Calculated properties

ordered Mg0.4Zn0.6O [Imm2], +3% biaxial strain in the (010) plane by HSE06@PBE -> calculated band gap 3.1 eV [observed: Mg0.4Zn0.6O (alloy, wurtzite, P63mc): optical gap 4.35 eV (film, 298 K, approximate, excitonic absorption edge, barrier layers, optical transmittance)]
ordered In0.25Ga0.75Se [P3m1], on the lattice of InGa3S4 by PBE+D3(BJ) -> mean distance to the nearest neighbour 2.460 Å, mean distance from the Se site to its 3 nearest neighbours 2.468 Å